{"formula": "A15 Nb₃Ge", "sg": "Pm3̄n", "case": "scandium-for-germanium substitution, sublattice concentration 1/8", "xc": "BEEF-vdW", "remark": "doubtful: it includes the strain energy of another functional's geometry", "substitutional energy [eV]": 1.3}